| Formula | Space group | Functional | Result |
|---|---|---|---|
| Nb-W-Pd compound Nb14WPd | Cmmm | DFT (r2SCAN) | bare intraband plasma frequency ħω_p 5.66 eV; lowest of the three principal unscreened plasma energies 5.06 eV; lowest plasmon excitation energy 11.18 eV; plasmonic quality factor −ε_1/ε_2 at 633 nm 0.36; absorptance averaged over the solar spectrum in the opaque limit 30 %; fraction of daylight transmitted by a 10-nm-thick film 19 % |
| Ni2BiS (nickel bismuth sulfide) | Pmma | r²SCAN+rVV10 | bare intraband plasma frequency ħω_p 3.32 eV; lowest of the three principal unscreened plasma energies 2.05 eV; lowest plasmon excitation energy 19.73 eV; absorptance averaged over the solar spectrum in the opaque limit 51 %; fraction of daylight transmitted by a 10-nm-thick film 30 %; hyperbolic bandwidth 0.27 eV |
| Nb-V-W compound Nb2V2W3 | C2/m | DFT (r2SCAN) | bare intraband plasma frequency ħω_p 5.89 eV; lowest of the three principal unscreened plasma energies 5.03 eV; lowest plasmon excitation energy 15.01 eV; plasmonic quality factor −ε_1/ε_2 at 633 nm 0.11; absorptance averaged over the solar spectrum in the opaque limit 34 %; fraction of daylight transmitted by a 10-nm-thick film 18 % |
| Pt-Cu-Zn compound PtCu6Zn2 | C2/m | DFT (r2SCAN) | bare intraband plasma frequency ħω_p 7.20 eV; lowest of the three principal unscreened plasma energies 5.87 eV; plasmonic quality factor −ε_1/ε_2 at 633 nm 1.6; absorptance averaged over the solar spectrum in the opaque limit 22 %; fraction of daylight transmitted by a 10-nm-thick film 39 %; hyperbolic bandwidth 0.00 eV |
| Tb4Rh7Sb6 (terbium rhodium antimonide) | Im-3m | DFT (r2SCAN) | bare intraband plasma frequency ħω_p 2.48 eV; lowest plasmon excitation energy 15.81 eV; plasmonic quality factor −ε_1/ε_2 at 633 nm 0.04; absorptance averaged over the solar spectrum in the opaque limit 48 %; fraction of daylight transmitted by a 10-nm-thick film 28 %; average imaginary part of the interband relative permittivity (800–2500 nm) 31 |
| SrY2Ag | P4mm | DFT (r2SCAN) | bare intraband plasma frequency ħω_p 2.48 eV; lowest of the three principal unscreened plasma energies 1.11 eV; lowest plasmon excitation energy 10.86 eV; plasmonic quality factor −ε_1/ε_2 at 633 nm 0.14; absorptance averaged over the solar spectrum in the opaque limit 45 %; fraction of daylight transmitted by a 10-nm-thick film 32 % |
| Y-Mn-Al compound Y2MnAl3 | R-3m | DFT (r2SCAN) | bare intraband plasma frequency ħω_p 3.64 eV; lowest of the three principal unscreened plasma energies 3.47 eV; lowest plasmon excitation energy 14.36 eV; plasmonic quality factor −ε_1/ε_2 at 633 nm 0.22; absorptance averaged over the solar spectrum in the opaque limit 42 %; fraction of daylight transmitted by a 10-nm-thick film 27 % |
| Rh-Fe-Al compound Rh2FeAl | Fm-3m | DFT (r2SCAN) | bare intraband plasma frequency ħω_p 4.47 eV; lowest plasmon excitation energy 19.03 eV; absorptance averaged over the solar spectrum in the opaque limit 47 %; fraction of daylight transmitted by a 10-nm-thick film 16 %; average imaginary part of the interband relative permittivity (800–2500 nm) 15 |
| EuRhAl4Si2 (europium rhodium aluminum silicide) | P4/mmm | DFT (r2SCAN) | bare intraband plasma frequency ħω_p 3.27 eV; lowest of the three principal unscreened plasma energies 2.98 eV; lowest plasmon excitation energy 15.94 eV; absorptance averaged over the solar spectrum in the opaque limit 45 %; fraction of daylight transmitted by a 10-nm-thick film 22 %; hyperbolic bandwidth 0.00 eV |
| HfNbMn2 | P4/mmm | DFT (r2SCAN) | bare intraband plasma frequency ħω_p 2.84 eV; lowest of the three principal unscreened plasma energies 2.03 eV; lowest plasmon excitation energy 16.34 eV; absorptance averaged over the solar spectrum in the opaque limit 40 %; fraction of daylight transmitted by a 10-nm-thick film 11 %; hyperbolic bandwidth 0.00 eV |
| Ca4InSnN2 (calcium indium tin nitride) | Amm2 | DFT (r2SCAN) | bare intraband plasma frequency ħω_p 3.29 eV; lowest of the three principal unscreened plasma energies 0.29 eV; lowest plasmon excitation energy 11.50 eV; absorptance averaged over the solar spectrum in the opaque limit 51 %; fraction of daylight transmitted by a 10-nm-thick film 40 %; hyperbolic bandwidth 1.73 eV |
| CuNi2Te3 (copper nickel telluride) | P2_1/m | r²SCAN+rVV10 | bare intraband plasma frequency ħω_p 3.24 eV; lowest of the three principal unscreened plasma energies 1.89 eV; lowest plasmon excitation energy 17.18 eV; plasmonic quality factor −ε_1/ε_2 at 633 nm 0.49; absorptance averaged over the solar spectrum in the opaque limit 45 %; fraction of daylight transmitted by a 10-nm-thick film 45 % |
| Ba-Pd-Zn compound Ba3Pd4Zn7 | C2/m | DFT (r2SCAN) | bare intraband plasma frequency ħω_p 3.39 eV; lowest of the three principal unscreened plasma energies 2.42 eV; lowest plasmon excitation energy 9.73 eV; plasmonic quality factor −ε_1/ε_2 at 633 nm 0.59; absorptance averaged over the solar spectrum in the opaque limit 37 %; fraction of daylight transmitted by a 10-nm-thick film 37 % |
| ordered TiSb0.5P0.5 | P6_3/mmc | DFT (r2SCAN) | bare intraband plasma frequency ħω_p 2.32 eV; lowest plasmon excitation energy 18.82 eV; absorptance averaged over the solar spectrum in the opaque limit 48 %; fraction of daylight transmitted by a 10-nm-thick film 31 %; hyperbolic bandwidth 0.00 eV; average imaginary part of the interband relative permittivity (800–2500 nm) 35 |
| Y-Sc compound Y5Sc | P-62m | DFT (r2SCAN) | bare intraband plasma frequency ħω_p 2.57 eV; lowest of the three principal unscreened plasma energies 2.08 eV; lowest plasmon excitation energy 11.90 eV; absorptance averaged over the solar spectrum in the opaque limit 45 %; fraction of daylight transmitted by a 10-nm-thick film 25 %; hyperbolic bandwidth 0.00 eV |
| Ru-Al compound Ru4Al13 | C2/m | DFT (r2SCAN) | bare intraband plasma frequency ħω_p 3.28 eV; lowest of the three principal unscreened plasma energies 1.96 eV; lowest plasmon excitation energy 18.88 eV; absorptance averaged over the solar spectrum in the opaque limit 56 %; fraction of daylight transmitted by a 10-nm-thick film 32 %; hyperbolic bandwidth 0.12 eV |
| La6PdSe5 (lanthanum palladium selenide) | C2/m | r²SCAN+rVV10 | bare intraband plasma frequency ħω_p 1.82 eV; lowest of the three principal unscreened plasma energies 1.66 eV; lowest plasmon excitation energy 2.02 eV; above-plasmon transparency window width 0.00 eV; plasmonic quality factor −ε_1/ε_2 at 633 nm 0.21; absorptance averaged over the solar spectrum in the opaque limit 52 % |
| Sr-Mg compound Sr2Mg3 | Fdd2 | DFT (r2SCAN) | bare intraband plasma frequency ħω_p 3.31 eV; lowest of the three principal unscreened plasma energies 2.77 eV; lowest plasmon excitation energy 9.02 eV; plasmonic quality factor −ε_1/ε_2 at 633 nm 2.0; absorptance averaged over the solar spectrum in the opaque limit 23 %; fraction of daylight transmitted by a 10-nm-thick film 54 % |
| Mn-Cr-Al compound Mn2CrAl | P4/mmm | DFT (r2SCAN) | bare intraband plasma frequency ħω_p 4.35 eV; lowest of the three principal unscreened plasma energies 3.66 eV; lowest plasmon excitation energy 16.04 eV; absorptance averaged over the solar spectrum in the opaque limit 46 %; fraction of daylight transmitted by a 10-nm-thick film 26 %; hyperbolic bandwidth 0.00 eV |
| ordered Sr0.5Ca0.5NiAs | P-3m1 | DFT (r2SCAN) | bare intraband plasma frequency ħω_p 4.28 eV; lowest of the three principal unscreened plasma energies 0.82 eV; lowest plasmon excitation energy 2.84 eV; above-plasmon transparency window width 0.00 eV; plasmonic quality factor −ε_1/ε_2 at 633 nm 0.02; absorptance averaged over the solar spectrum in the opaque limit 49 % |
| LaSc2Rh | P4/mmm | DFT (r2SCAN) | bare intraband plasma frequency ħω_p 4.47 eV; lowest of the three principal unscreened plasma energies 2.17 eV; lowest plasmon excitation energy 11.53 eV; plasmonic quality factor −ε_1/ε_2 at 633 nm 0.34; absorptance averaged over the solar spectrum in the opaque limit 37 %; fraction of daylight transmitted by a 10-nm-thick film 24 % |
| Zr-Ti-Rh compound Zr2Ti3Rh | R-3m | DFT (r2SCAN) | bare intraband plasma frequency ħω_p 3.07 eV; lowest of the three principal unscreened plasma energies 2.91 eV; lowest plasmon excitation energy 9.80 eV; plasmonic quality factor −ε_1/ε_2 at 633 nm 0.14; absorptance averaged over the solar spectrum in the opaque limit 38 %; fraction of daylight transmitted by a 10-nm-thick film 18 % |
| Mg6Ni7Al16 | Fm-3m | DFT (r2SCAN) | bare intraband plasma frequency ħω_p 3.25 eV; lowest plasmon excitation energy 16.17 eV; plasmonic quality factor −ε_1/ε_2 at 633 nm 0.21; absorptance averaged over the solar spectrum in the opaque limit 36 %; fraction of daylight transmitted by a 10-nm-thick film 18 %; average imaginary part of the interband relative permittivity (800–2500 nm) 46 |
| Cr-Rh-Ir compound Cr3Rh2Ir3 | Immm | DFT (r2SCAN) | bare intraband plasma frequency ħω_p 4.47 eV; lowest of the three principal unscreened plasma energies 3.59 eV; plasmonic quality factor −ε_1/ε_2 at 633 nm 0.09; absorptance averaged over the solar spectrum in the opaque limit 32 %; fraction of daylight transmitted by a 10-nm-thick film 11 %; hyperbolic bandwidth 0.00 eV |
| Ta-Co-Al compound TaCo9Al2 | P4/mmm | DFT (r2SCAN) | bare intraband plasma frequency ħω_p 4.12 eV; lowest of the three principal unscreened plasma energies 2.37 eV; lowest plasmon excitation energy 17.01 eV; plasmonic quality factor −ε_1/ε_2 at 633 nm 0.03; absorptance averaged over the solar spectrum in the opaque limit 41 %; fraction of daylight transmitted by a 10-nm-thick film 22 % |
| ZrTiCSb | P-3m1 | DFT (r2SCAN) | bare intraband plasma frequency ħω_p 4.47 eV; lowest of the three principal unscreened plasma energies 3.56 eV; lowest plasmon excitation energy 18.74 eV; plasmonic quality factor −ε_1/ε_2 at 633 nm 0.09; absorptance averaged over the solar spectrum in the opaque limit 43 %; fraction of daylight transmitted by a 10-nm-thick film 30 % |
| Ta-Nb compound Ta7Nb5 | Immm | DFT (r2SCAN) | bare intraband plasma frequency ħω_p 7.95 eV; lowest of the three principal unscreened plasma energies 7.63 eV; lowest plasmon excitation energy 13.88 eV; plasmonic quality factor −ε_1/ε_2 at 633 nm 0.34; absorptance averaged over the solar spectrum in the opaque limit 32 %; fraction of daylight transmitted by a 10-nm-thick film 36 % |
| V-Fe compound V3Fe | P4/mmm | DFT (r2SCAN) | bare intraband plasma frequency ħω_p 5.24 eV; lowest of the three principal unscreened plasma energies 4.93 eV; lowest plasmon excitation energy 10.77 eV; plasmonic quality factor −ε_1/ε_2 at 633 nm 0.12; absorptance averaged over the solar spectrum in the opaque limit 36 %; fraction of daylight transmitted by a 10-nm-thick film 17 % |
| ordered Nb3In0.5Al0.5 | Pm-3 | DFT (r2SCAN) | bare intraband plasma frequency ħω_p 4.03 eV; lowest plasmon excitation energy 19.60 eV; plasmonic quality factor −ε_1/ε_2 at 633 nm 0.11; absorptance averaged over the solar spectrum in the opaque limit 37 %; fraction of daylight transmitted by a 10-nm-thick film 20 %; average imaginary part of the interband relative permittivity (800–2500 nm) 46 |
| KV2TeO8 | C2/m | DFT (r2SCAN) | bare intraband plasma frequency ħω_p 1.41 eV; lowest of the three principal unscreened plasma energies 0.19 eV; lowest plasmon excitation energy 1.05 eV; onset of interband transitions 1.34 eV; above-plasmon transparency window width 0.30 eV; absorptance averaged over the solar spectrum in the opaque limit 82 % |
| CaCo4Sn2Ge4 (calcium cobalt tin germanide) | I-42m | DFT (r2SCAN) | bare intraband plasma frequency ħω_p 2.50 eV; lowest of the three principal unscreened plasma energies 1.84 eV; lowest plasmon excitation energy 16.92 eV; absorptance averaged over the solar spectrum in the opaque limit 50 %; fraction of daylight transmitted by a 10-nm-thick film 16 %; hyperbolic bandwidth 0.00 eV |
| Ca-Pt-Ag-Ga compound Ca2Pt3AgGa4 | P-4m2 | DFT (r2SCAN) | bare intraband plasma frequency ħω_p 4.76 eV; lowest of the three principal unscreened plasma energies 3.80 eV; lowest plasmon excitation energy 12.24 eV; plasmonic quality factor −ε_1/ε_2 at 633 nm 1.0; absorptance averaged over the solar spectrum in the opaque limit 29 %; fraction of daylight transmitted by a 10-nm-thick film 36 % |